First-principles data

β-ZrF4(100) with one added ZrF4 unit, reaction Zr* + 4 F* + 3 SiCl4(g) → ZrFCl3(g) + 3 SiFCl3(g) at the added Zr atom (originally bonded to 6 F), 1.54 nm² cell by r²SCAN+rVV10 (remark: this method missed its lab check on which materials etch) -> overall energy of reaction per atom etched 1.00 eV
SnF4(001) surface, reaction Sn* + 4 F* + 2 Al(CH3)3(g) → Sn vacancy + SnF2(CH3)2(g) + 2 AlF(CH3)2(g) at a top Sn atom (originally bonded to 6 F), periodic surface cell, 1.65 nm² in area by r²SCAN+rVV10 (remark: this method missed its lab check on which materials etch) -> overall energy of reaction per atom etched 1.30 eV
amorphous Al2O3 with 7.2 F per nm², reaction Al* + 3 F* + 2 SiCl4(g) → Al vacancy + AlFCl2(g) + 2 SiFCl3(g) at a top Al atom (originally bonded to 2 O and 2 F), 1.11 nm² cell by ωB97M-V//r²SCAN+rVV10 (remark: r2SCAN+rVV10 missed its lab check on which materials etch; one patch of a glass that a learned potential made; the surface is metastable, as it has a lower form) -> overall energy of reaction per atom etched 2.54 eV
fivefold site of ScF3(100), reaction Sc* + 3 F* + 2 Hacac(g) → Sc vacancy + ScF(acac)2(g) + 2 HF(g) at a top Sc atom (originally bonded to 5 F), periodic surface cell, 1.62 nm² in area by r²SCAN+rVV10 (remark: this method missed its lab check on which materials etch; the vacancy's form may be peculiar to r2SCAN+rVV10) -> overall energy of reaction per atom etched 4.21 eV
NiCl2(10-14), reaction Ni* + 2 Cl* + 2 THF(g) → Ni vacancy + NiCl2(THF)2(g) at a top Ni atom (originally bonded to 5 Cl), 1.44 nm² cell by rev-vdW-DF2//r²SCAN+rVV10 (remark: not checked against measurements) -> overall energy of reaction per atom etched 1.38 eV
HfF4(100) surface, reaction Hf* + 4 F* + HBr(g) → Hf vacancy + HfF3Br(g) + HF(g) at a top Hf atom (originally bonded to 6 F), periodic surface cell, 1.52 nm² in area by RPBE//r²SCAN+rVV10 (remark: r2SCAN+rVV10 missed its lab check on which materials etch) -> overall energy of reaction per atom etched 1.02 eV
bulk LaF3 (space group P-3c1), etch reaction LaF3(s) + 2 H(Me2amd)(g) → LaF(Me2amd)2(g) + 2 HF(g) (Me2amd = N,N'-dimethylacetamidinate) by HSE06-D3(BJ)//r²SCAN+rVV10 (remark: only r2SCAN+rVV10 has a lab check's verdict) -> overall energy of reaction per atom etched 5.23 eV
YF3(010) surface, reaction Y* + 3 F* + Hacac(g) → Y vacancy + YF2(acac)(g) + HF(g) at a top Y atom (originally bonded to 8 F), periodic surface cell, 1.66 nm² in area by RPBE//r²SCAN+rVV10 (remark: r2SCAN+rVV10 missed its lab check on which materials etch) -> overall energy of reaction per atom etched 2.90 eV
fluorinated bixbyite Y2O3(111), with 3.1 F per nm², reaction Y* + 3 F* + 2 Hhfac(g) → Y vacancy + YF(hfac)2(g) + 2 HF(g) at a top Y atom (originally bonded to 3 O and 3 F), 1.94 nm² cell by r²SCAN+rVV10 (remark: this method missed its lab check on which materials etch) -> overall energy of reaction per atom etched 7.35 eV
amorphous GaF3, reaction Ga* + 3 F* + 3 Hhfac(g) → Ga vacancy + Ga(hfac)3(g) + 3 HF(g) at a top Ga atom (originally bonded to 5 F), periodic surface cell, 1.39 nm² in area by ωB97M-V//r²SCAN+rVV10 (remark: r2SCAN+rVV10 missed its lab check on which materials etch; one site of one small amorphous model) -> overall energy of reaction per atom etched 1.38 eV
β-phase ZrF4(100), reaction Zr* + 4 F* + Htfac(g) → Zr vacancy + ZrF3(tfac)(g) + HF(g) (tfac = trifluoroacetylacetonate) at a top Zr atom (originally bonded to 6 F), periodic surface cell, 1.54 nm² in area by ωB97M-V//r²SCAN+rVV10 (remark: r2SCAN+rVV10 missed its lab check on which materials etch) -> overall energy of reaction per atom etched 3.29 eV
bulk LaCl3 (space group P63/m), etch reaction LaCl3(s) + 3 H2(g) → LaH3(g) + 3 HCl(g) by ωB97M-V//r²SCAN+rVV10 (remark: only r2SCAN+rVV10 has a lab check's verdict) -> overall energy of reaction per atom etched 11.01 eV
MgCl2(10-14) surface, reaction Mg* + 2 Cl* + DME(g) → Mg vacancy + MgCl2(DME)(g) (DME = 1,2-dimethoxyethane) at a top Mg atom (originally bonded to 5 Cl), periodic surface cell, 1.56 nm² in area by HSE06-D3(BJ)//r²SCAN+rVV10 (remark: not checked against measurements) -> overall energy of reaction per atom etched 1.67 eV
LiF(100) surface, reaction Li* + F* + Hhfac(g) → Li vacancy + Li(hfac)(g) + HF(g) at a top Li atom (originally bonded to 5 F), periodic surface cell, 1.18 nm² in area by r²SCAN+rVV10 (remark: this method missed its lab check on which materials etch) -> overall energy of reaction per atom etched 3.07 eV
α-AlF3(01-12) at the hexacoordinated surface site, reaction Al* + 3 F* + 2 Hdmae(g) → Al vacancy + AlF(dmae)2(g) + 2 HF(g) (dmae = 2-dimethylaminoethoxide) at a top Al atom (originally bonded to 6 F), periodic surface cell, 1.92 nm² in area by ωB97M-V//r²SCAN+rVV10 (remark: r2SCAN+rVV10 missed its lab check on which materials etch) -> overall energy of reaction per atom etched 4.43 eV
bare CoO(100) surface, reaction Co* + 2 HCOOH(g) → Co vacancy holding 2 H + Co(HCOO)2(g) at a top Co atom (originally bonded to 5 O), periodic surface cell, 1.42 nm² in area by rev-vdW-DF2//r²SCAN+rVV10 (remark: r2SCAN+rVV10 missed its lab check on which materials etch; a structure isn't fully relaxed; its electronic state is in doubt) -> overall energy of reaction per atom etched 0.01 eV